DFT results

| compound | space group | method | volume [Å3/atom] |
|---|---|---|---|
| Ni3Rh3Pt | R-3 | r²SCAN | 12.8 |